Computed values

formula, symmetry, case, theory, strain energy [meV per atom], mean in-plane stress (negative in compression) [GPa]
Sn3GeO8, "C2/m, #12", "(010) biaxial strain, ε = +4.5%", PET-OMat-S (machine-learned potential), 34.88, 9.328